Calculated properties

## TiFeIr$_{2}$B$_{2}$ (space group #38)
GGA-PBE results
magnetic moment: 0.1 μB per atom

## NaMnH$_{3}$ (space group #221)
HSE06 hybrid DFT results
remark: not the ground state
magnetic moment: 0.0 μB per atom

## V$_{4}$GeS$_{8}$ (space group #216)
r2SCAN meta-GGA results
magnetic moment: 0.3 μB per atom

## Fe$_{2}$CoAl (space group #123)
revPBE results
magnetic moment: 1.4 μB per atom